Calculated properties

## silver containing dissolved chlorine at 900 kelvin
DFT (r2SCAN) results
segregation free energy at grain boundaries (ΔF_seg): -0.466 eV
grain boundary segregation energy for the lowest-energy site: -0.677 eV
ΔV per solute atom: 6.503 Å^3

## titanium containing dissolved scandium at 450 kelvin
DFT (r2SCAN) results
segregation free energy at grain boundaries (ΔF_seg): -0.098 eV
grain boundary segregation energy for the lowest-energy site: -0.164 eV
ΔV per solute atom: 5.580 Å^3

## Cd in Ir at 550 K
DFT (r2SCAN) results
segregation free energy at grain boundaries (ΔF_seg): -0.784 eV
grain boundary segregation energy for the lowest-energy site: -1.270 eV
ΔV per solute atom: 3.948 Å^3

## zinc in hexagonal close-packed cobalt at 400 K
DFT (r2SCAN) results
segregation free energy at grain boundaries (ΔF_seg): -0.058 eV
grain boundary segregation energy for the lowest-energy site: -0.183 eV
ΔV per solute atom: 2.614 Å^3

## silver containing dissolved ruthenium at 450 kelvin
DFT (r2SCAN) results
segregation free energy at grain boundaries (ΔF_seg): -0.042 eV
grain boundary segregation energy for the lowest-energy site: -0.045 eV
ΔV per solute atom: -2.794 Å^3

## tantalum containing dissolved phosphorus at 450 kelvin
DFT (r2SCAN) results
segregation free energy at grain boundaries (ΔF_seg): -2.100 eV
grain boundary segregation energy for the lowest-energy site: -3.040 eV
ΔV per solute atom: -5.830 Å^3

## iridium containing dissolved strontium at 750 kelvin
DFT (r2SCAN) results
segregation free energy at grain boundaries (ΔF_seg): -2.454 eV
grain boundary segregation energy for the lowest-energy site: -2.920 eV
ΔV per solute atom: 10.416 Å^3

## tungsten containing dissolved indium at 750 kelvin
DFT (r2SCAN) results
segregation free energy at grain boundaries (ΔF_seg): -1.384 eV
grain boundary segregation energy for the lowest-energy site: -1.665 eV
ΔV per solute atom: 3.469 Å^3

## palladium containing dissolved zirconium at 850 kelvin
DFT (r2SCAN) results
segregation free energy at grain boundaries (ΔF_seg): 0.013 eV
grain boundary segregation energy for the lowest-energy site: -0.198 eV
ΔV per solute atom: 4.656 Å^3

## tungsten containing dissolved aluminum at 400 kelvin
DFT (r2SCAN) results
segregation free energy at grain boundaries (ΔF_seg): -0.604 eV
grain boundary segregation energy for the lowest-energy site: -0.798 eV
ΔV per solute atom: -1.425 Å^3

## iridium containing dissolved beryllium at 900 kelvin
DFT (r2SCAN) results
segregation free energy at grain boundaries (ΔF_seg): -0.610 eV
grain boundary segregation energy for the lowest-energy site: -1.108 eV
ΔV per solute atom: -3.716 Å^3

## tungsten containing dissolved gallium at 800 kelvin
DFT (r2SCAN) results
segregation free energy at grain boundaries (ΔF_seg): -1.007 eV
grain boundary segregation energy for the lowest-energy site: -1.350 eV
ΔV per solute atom: -1.293 Å^3

## C in Cu at 700 K
DFT (r2SCAN) results
segregation free energy at grain boundaries (ΔF_seg): -0.730 eV
grain boundary segregation energy for the lowest-energy site: -0.960 eV
ΔV per solute atom: 9.577 Å^3

## cobalt containing dissolved lanthanum at 650 kelvin
DFT (r2SCAN) results
segregation free energy at grain boundaries (ΔF_seg): -2.860 eV
grain boundary segregation energy for the lowest-energy site: -3.333 eV
ΔV per solute atom: 16.453 Å^3

## tantalum containing dissolved tellurium at 600 kelvin
DFT (r2SCAN) results
segregation free energy at grain boundaries (ΔF_seg): -0.947 eV
grain boundary segregation energy for the lowest-energy site: -0.796 eV
ΔV per solute atom: 2.776 Å^3

## rhodium containing dissolved gold at 600 kelvin
DFT (r2SCAN) results
segregation free energy at grain boundaries (ΔF_seg): -0.495 eV
grain boundary segregation energy for the lowest-energy site: -0.773 eV
ΔV per solute atom: 3.626 Å^3

## iridium containing dissolved barium at 750 kelvin
DFT (r2SCAN) results
segregation free energy at grain boundaries (ΔF_seg): -3.466 eV
grain boundary segregation energy for the lowest-energy site: -3.731 eV
ΔV per solute atom: 13.751 Å^3

## molybdenum containing dissolved boron at 600 kelvin
DFT (r2SCAN) results
segregation free energy at grain boundaries (ΔF_seg): -3.195 eV
grain boundary segregation energy for the lowest-energy site: -3.910 eV
ΔV per solute atom: 9.772 Å^3

## ruthenium containing dissolved gallium at 800 kelvin
DFT (r2SCAN) results
segregation free energy at grain boundaries (ΔF_seg): -0.562 eV
grain boundary segregation energy for the lowest-energy site: -0.728 eV
ΔV per solute atom: 0.881 Å^3

## molybdenum containing dissolved antimony at 400 kelvin
DFT (r2SCAN) results
segregation free energy at grain boundaries (ΔF_seg): -1.124 eV
grain boundary segregation energy for the lowest-energy site: -1.368 eV
ΔV per solute atom: 3.773 Å^3

## tungsten containing dissolved iron at 600 kelvin
DFT (r2SCAN) results
segregation free energy at grain boundaries (ΔF_seg): -0.873 eV
grain boundary segregation energy for the lowest-energy site: -1.184 eV
ΔV per solute atom: -3.056 Å^3

## copper containing dissolved nickel at 400 kelvin
DFT (r2SCAN) results
segregation free energy at grain boundaries (ΔF_seg): -0.026 eV
grain boundary segregation energy for the lowest-energy site: -0.027 eV
ΔV per solute atom: -1.343 Å^3

## aluminum containing dissolved selenium at 600 kelvin
DFT (r2SCAN) results
segregation free energy at grain boundaries (ΔF_seg): -0.798 eV
grain boundary segregation energy for the lowest-energy site: -1.217 eV
ΔV per solute atom: 5.962 Å^3

## rhodium containing dissolved osmium at 550 kelvin
DFT (r2SCAN) results
segregation free energy at grain boundaries (ΔF_seg): -0.122 eV
grain boundary segregation energy for the lowest-energy site: -0.116 eV
ΔV per solute atom: 0.198 Å^3